DFT results

formula & space group & system & method & result & expt. \\
\hline
NiAs-type chromium monoselenide & - & - & r²SCAN+rVV10 & density 5.72 g/cm³; energy above competing phases 42 meV/atom; cohesive energy 3.91 eV/atom; states at Fermi level 0.31 per eV per atom & density 6.1 g/cm³ (hexagonal, 298 K) \\
orthorhombic Cs₂Ni₃S₄ & Fmmm, #69 & - & r²SCAN+rVV10 & formation energy -0.91 eV per atom & - \\
orthorhombic CsKPdAs₂ & Cmcm, #63 & temperature: 300 & Boltzmann equation in PET-OMAD, on a structure that the potential relaxed and DFT didn't & share of the lattice thermal conductivity that is tunnelling between modes at 300 K by the Boltzmann equation in a learned potential 14 %; share of the heat-carrying phonons' scattering that is by four-phonon collisions at 300 K by the Boltzmann equation in a learned potential 16 %; free path beyond which half of the heat is carried at 300 K by the Boltzmann equation in a learned potential 9.3 nm & - \\
orthorhombic ErNbO₄ (erbium orthoniobate) & Cmc2₁, #36 & - & r2SCAN meta-GGA & density 6.90 g/cm³ & - \\
hexagonal SrTl₅ & P6̄2m, #189 & - & r2SCAN meta-GGA & share of sunlight that a flat surface absorbs 25 %; plasmonic quality −ε1/ε2 at 532 nm 1.43; reflectance at 532 nm 78 %; transmittance of daylight through a film 10 nm thick 19 %; contrast of the reflectance between polarisations at 532 nm 11 points; ratio of the second-greatest to the greatest of the three principal plasma energies 0.97 & - \\
UIr2B2C & I4/mmm & - & time-dependent LDA & main peak of electron energy loss by TDDFT 31.8 eV & - \\
tetragonal YZrSb & I4/mmm, #139 & - & r²SCAN+rVV10, for the best-conducting or the mean polarisation & energy of the lowest plasmon for the best-conducting or the mean polarisation 16.13 eV & - \\
tetragonal ZnTe (zinc telluride) & P4₂/mnm, #136 & - & r²SCAN+rVV10 with independent particles and r²SCAN+rVV10's gap, where absorption reaches 1 per μm & photon energy at which absorption reaches 1 per μm 2.01 eV & - \\